{"formula": "half-Heusler TiPtGe", "case": "indium atom occupying a germanium lattice site, site fraction 1/8", "xc": "GGA-PBE", "energy of substitution [eV]": 1.19}
{"formula": "InAl2Sb3", "sg": "P3m1", "case": "(11-20) surface, 9.0 Å film", "xc": "GGA-PBE", "calculated band gap Eg [eV]": 0.84}
{"formula": "tetragonal NaPb", "sg": "P4/mmm", "case": "(110) surface plane, d_slab = 11.9 Å", "xc": "MACE-MPA-0 (machine-learned potential)", "surface energy [J/m2]": 0.29}
{"formula": "tetragonal ScNbO4", "sg": "I41/a", "case": "(001) surface plane, d_slab = 5.3 Å", "xc": "r²SCAN", "electron affinity χ [eV]": 3.31}
{"formula": "Cd2HgSeTe2", "sg": "P3m1", "xc": "GGA-PBEsol", "heat of formation [eV/atom]": -0.33}
{"formula": "BaSrNb2O6", "sg": "Cmmm", "case": "neutral H interstitial, 30-atom cell", "xc": "revTPSS", "near-Fermi-level density of states (DOS, window half-width ≈ 0.4 eV) [states/eV per atom]": 0.225}
{"formula": "rhombohedral CrBO3", "sg": "R-3c", "case": "phosphorus atom occupying an oxygen lattice site, site fraction 1/24", "xc": "MS2", "total spin moment per cell [μB]": 23, "largest on-site spin moment [μB]": 2.865}
{"formula": "monoclinic OsRuAl4", "sg": "C2/m", "case": "(110) surface plane, d_slab = 11.8 Å", "xc": "GGA-PBEsol", "surface energy [J/m2]": 2.54}
{"formula": "orthorhombic ordered W0.6Mo0.4Si2", "sg": "Fmmm", "xc": "MACE-MPA-0 (machine-learned potential)", "lowest optical phonon frequency at Γ (imaginary shown as negative) [cm-1]": 101.2}
{"formula": "monoclinic ordered Si0.5Ge2.5N4", "sg": "Pm", "case": "neutral interstitial copper atom, 28-atom supercell, elemental reference states", "xc": "SCAN", "remark": "doubtful: it includes the strain energy of another functional's geometry", "formation energy E_f [eV]": 3.62}
{"formula": "ordered Sn0.5Si0.25Ge0.25Se0.5S1.5", "case": "atomically thin sheet", "xc": "PBEsol+D3(BJ)", "heat of formation [eV/atom]": -0.42}
{"formula": "Sc3In2GaN6", "sg": "C2/m", "case": "(100) surface, 4.8 Å film", "xc": "r²SCAN", "electron affinity χ [eV]": 3.99}
{"formula": "Cu3Au-type TiZn3", "xc": "DFT-LDA", "near-Fermi-level density of states (DOS, window half-width ≈ 0.2 eV) [states/eV per atom]": 0.771, "average vF [10⁵ m/s]": 3.631}
{"formula": "bcc Ta", "case": "(111) surface plane, d_slab = 6.7 Å", "xc": "GGA-PBE", "near-Fermi-level density of states (DOS, window half-width ≈ 0.2 eV) [states/eV per atom]": 1.214}
{"formula": "trigonal Hf2TiC3", "sg": "P-3m1", "case": "neutral titanium on the hafnium site, 24-atom supercell, elemental reference states", "xc": "GGA-PBEsol", "remark": "doubtful: it includes the strain energy of another functional's geometry", "formation energy E_f [eV]": 0.54}
{"formula": "hexagonal FeGe", "sg": "P6/mmm", "case": "(10-10) surface plane, d_slab = 5.7 Å", "xc": "DFT-LDA", "work function [eV]": 4.26}
{"formula": "In6Se5S", "sg": "Cm", "case": "sheet, 2 layers", "xc": "PBE+D3(BJ)", "remark": "doubtful", "electron affinity χ [eV]": 4.66}
{"formula": "w-BN", "sg": "P63mc", "case": "(10-10) surface plane, d_slab = 13.2 Å", "xc": "GGA-PBE", "remark": "doubtful: it includes the strain energy of another functional's geometry", "surface energy [J/m2]": 2.03}
{"formula": "Hf2TiGeO8", "sg": "Pmmm", "xc": "mBJ", "calculated band gap Eg [eV]": 3.10}
{"formula": "trigonal ordered Cd0.5Zn0.5O", "sg": "P3m1", "case": "neutral cadmium vacancy, 36-atom supercell, elemental reference states", "xc": "SevenNet-0 (machine-learned potential)", "formation energy E_f [eV]": 4.13}
{"formula": "Hg4Zn4Se3STe4", "sg": "Pm", "xc": "PET-MAD-S 1.6 (machine-learned potential)", "volume per atom [Å³ per atom]": 28.4}
{"formula": "hexagonal Pd6Si2Ge", "sg": "P-6", "xc": "r²SCAN", "remark": "doubtful: it includes the strain energy of another functional's geometry", "heat of formation [eV/atom]": -0.65}
{"formula": "rutile WO2", "sg": "P42/mnm", "case": "(100) surface, 12.3 Å film", "lab value": "WO2 (P21/c): work function 4.95 eV", "xc": "DFT-LDA", "work function [eV]": 6.21}
{"formula": "trigonal ordered In0.75Ga0.25Se", "sg": "P3m1", "case": "lead atom occupying an indium lattice site (site 1 of 3), x_Pb = 8.33%", "xc": "PBE+D3(BJ)", "remark": "doubtful: the moment doesn't fit the electron count, so bands are partly filled on this k-mesh", "total spin moment per cell [μB]": 0.620, "largest on-site spin moment [μB]": 0.094}
{"formula": "orthorhombic MnNiP", "sg": "Pnma", "case": "(010) surface plane, d_slab = 5.2 Å", "xc": "GGA-PBE", "near-Fermi-level density of states (DOS, window half-width ≈ 0.2 eV) [states/eV per atom]": 0.689, "spin polarization near the Fermi level [%]": -11.82, "largest on-site spin moment [μB]": 3.322}
{"formula": "tetragonal SrFe2As2", "sg": "I4/mmm", "xc": "LAK", "remark": "doubtful", "near-Fermi-level density of states (DOS, window half-width ≈ 0.4 eV) [states/eV per atom]": 0.683}
{"formula": "PtPdCo2", "sg": "Pmmm", "case": "(110) surface, 8.7 Å film", "xc": "r2SCAN+rVV10", "total magnetic moment per atom [μB per atom]": 1.23}
{"formula": "trigonal ordered Ge0.625Si0.375", "sg": "P3m1", "case": "neutral germanium vacancy (site 3 of 5), 32-atom host supercell, Ge-rich regime", "xc": "MS2", "remark": "doubtful: it includes the strain energy of another functional's geometry", "formation energy E_f [eV]": 2.83}
{"formula": "tetragonal RuFe2Ni", "sg": "P4/mmm", "xc": "GGA-PBEsol", "unit cell dimension a [Å]": 2.980, "unit cell dimension c [Å]": 5.195, "ρ [g cm⁻³]": 9.769, "average nearest-neighbor distance ⟨dNN⟩ [Å]": 2.443, "min. internuclear distance [Å]": 2.409}
{"formula": "monoclinic VNbO4", "sg": "P21/c", "case": "neutral niobium vacancy, 36-site supercell", "xc": "GGA-PBEsol", "average outward relaxation of the first-neighbor shell around the defect [Å]": 0.161, "largest atomic shift in the host crystal [Å]": 0.247}
{"formula": "hexagonal Ti2GaAs3", "sg": "P-6m2", "case": "neutral native gallium interstitial, 24-atom supercell, elemental reference states", "xc": "MS2", "remark": "doubtful: it includes the strain energy of another functional's geometry", "formation energy E_f [eV]": 0.14}
{"formula": "rhombohedral Fe2O3", "sg": "R-3c", "lab value": "Fe2O3 (α, corundum, R-3c): ordered moment 5 μB (for Fe)", "xc": "GGA-PBEsol", "near-Fermi-level density of states (DOS, window half-width ≈ 0.2 eV) [states/eV per atom]": 0.793, "spin polarization near the Fermi level [%]": -98.24, "largest on-site spin moment [μB]": 0.864}